First-principles data

Formula & Space group & Case & Theory & Remark & Computed electronic band gap [eV] & lab value \\
\hline
KNaGa2Te4 & I422 & - & r2SCAN & - & 0.81 & - \\
trigonal Al$_{2}$AsSb & P3m1, #156 & - & LDA & doubtful: the gap is so narrow that the bands may be crossed or inverted & 0.14 & - \\
hexagonal Hg$_{6}$PAs & P$\bar{6}$m2, #187 & - & LDA & - & 0.00 & - \\
rhombohedral Co$_{7}$Mo$_{3}$Nb$_{3}$ & R3m, #160 & -1% axial strain in the [0001] direction & PBE & - & 0.00 & - \\
cubic CoMn & Pm$\bar{3}$m, #221 & biaxially strained by -1.5% in the (111) plane & SCAN & - & 0.00 & - \\
rock-salt AgBr & Fm-3m & - & GW (G0W0 from LDA) & - & 1.97 & band gap 2.8 eV \\
monoclinic Ni$_{2}$CoIrSi$_{4}$ & Pm, #6 & biaxially strained by +1.5% in the (001) plane & r2SCAN & - & 0.00 & - \\
tetragonal Zr$_{3}$HfO$_{8}$ & P$\bar{4}$2m, #111 & - & PBEsol & - & 4.08 & - \\